Co at an interstitial site in O₁₆Sn₇Ti (Immm, No. 71) was studied in the study of a defect (r²SCAN, against HSE06's band edges), where its energy of formation of the defect with the Fermi energy at the gap centre, in the growth limit that favours it equals -0.18 eV and its formation energy of the interstitial with the Fermi level at midgap, referenced to the pure element equals -0.18 eV.
CaI₂N₂Sr₃ (Cm, No. 8) was studied in DD-RSH-CAM, where its calculated band gap energy Eg from DD-RSH-CAM equals 3.47 eV.
Ag2HgGeTeS3 (Cm) was studied in r²SCAN+rVV10, where its volume equals 24.4 A^3/atom.
W15InB16 (C2) was studied in DFT (r2SCAN), where its volume equals 10.5 A^3/atom.
Within r²SCAN+U, CaO₈ThV₂ (I4̄m2, No. 119) is found to have a formation energy of -3.16 eV/atom.
Within DFT (r2SCAN), GeOSc (P4/nmm, No. 129) is found to have a volume of 15.6 A^3/atom.
Within hybrid DFT (HSE06), Ba₄Mo₃O₁₀ (I4/mmm, No. 139) is found to have a volume of 14.3 A^3/atom.
The (111) surface of Rb2KGdI6 (C2) was studied in r²SCAN+rVV10 (remark: perhaps lowered by a distortion), where its E_surf equals 0.18 J/m2.
The (001) surface of Fe5GaAl4 (P4/mmm) was studied in DFT (r2SCAN) (remark: on (001), next to Fe), where its r2SCAN activation energy for N₂ dissociation from the gas phase equals 2.43 eV and its r2SCAN TS energy for N₂ dissociation relative to the gas-phase molecule and clean surface equals 2.431 eV.
Within hybrid DFT (HSE06), AsIn₃Se₆ (Cm, No. 8) is found to have a calculated energy gap of 1.27 eV.
Within r²SCAN+rVV10, a (101) slab of F₂O₅S₂ (P4̄2₁c, No. 114) is found to have an E_surf of 0.13 J/m2.
Within DFT (r2SCAN), N₁₆Pa₁₅Ti (Im3̄m, No. 229) is found to have a formation energy of -1.76 eV/atom.
Mg at an interstitial site in CaFeO₂ (P4̄2₁m, No. 113) was studied in r²SCAN+U (remark: with the framework broken), where its binding energy of an extra magnesium atom to the host lattice equals -3.27 eV.
Within DFT (r2SCAN), Ca₃Ga₃Rh (C2/m, No. 12) is found to have a shear modulus of elasticity of 24 GPa and a Young's modulus of 61 GPa.
AlCdSbTe (R3m, No. 160) was studied in a fit to the RPA's screening (on r²SCAN's bands), where its screening parameter equals 1.13 Å⁻¹.
Within r²SCAN+rVV10, a (111) slab of As₅Re₄S₄ (F4̄3m, No. 216) is found to have an E_surf of 1.15 J/m2.
HgNa₂SiTe₄ (C2, No. 5) was studied in r²SCAN+rVV10, where its shear modulus of elasticity equals 10 GPa and its Young's modulus equals 25 GPa.
Cu2MgSnSe4 (I-42m) was studied in DFT (r2SCAN), where its crystallographic density Dx equals 5.07 g/cm³, its energy relative to competing phases equals 20 meV per atom and its atomization energy per atom equals 3.47 eV/atom. In the lab, Cu2MgSnSe4 (I-42m) shows a density of 5.188 g/cm³ (tetragonal, polycrystal, directly measured).
Within DFT (r2SCAN), a (101̄0) slab of Pt₂Si₃ (P6₃/mmc, No. 194) is found to have a WF of 4.93 eV.
AgAlSnS4 (I-4) was studied in DFT (r2SCAN), where its crystallographic density Dx equals 3.75 g/cm³, its energy relative to competing phases equals 28 meV per atom and its atomization energy per atom equals 3.77 eV/atom.
Within DFT (r2SCAN), AlMnNi₆ (P4/mmm, No. 123) is found to have an area-weighted mean surface energy from the Wulff construction of 2.27 J/m2, a flatness of the equilibrium crystal shape of 1, an equilibrium morphology sphericity of 0.94 and a formation energy of a 5-nanometer particle of -0.103 eV/atom.
A (010) slab of Ca₇Ir₁₆NbO₄₈ (C2/m, No. 12) was studied in DFT (r2SCAN), where its E_surf equals 0.79 J/m2.
Within DFT (r2SCAN), CeGa₃Pd₂ (P6/mmm, No. 191) is found to have a crystallographic density Dx of 8.67 g/cm³ and a total DOS at the Fermi energy of 0.53 per eV per atom.
Within DFT (r2SCAN), Ca₂SiZn₅ (Amm2, No. 38) is found to have a compression modulus of 61 GPa.